With ωB97M-V//ωB97X-D3(BJ), we obtain for the gas-phase dissociation TiCl2(OMe)2 → TiCl(OMe)2 + Cl (remark: not checked against measurements) a BDE(0 K) of 3.97 eV.
Calculations on the gas-phase dissociation BiI → Bi + I with B2GP-PLYP-D3(BJ)//ωB97X-D3(BJ) (remark: not checked against measurements) yield a BDE(0 K) of 2.17 eV.
Calculations on Zn(SiCl3)Cl(g) dissociating to ZnCl(g) and SiCl3(g) with PBE0-D3(BJ)//ωB97X-D3(BJ) (remark: not checked against measurements) yield a BDE(0 K) of 2.95 eV.
With r2SCAN-D4//ωB97X-D3(BJ), we obtain for the gas-phase dissociation MgCp2 → MgCp + Cp (remark: not checked against measurements) a BDE(0 K) of 3.31 eV.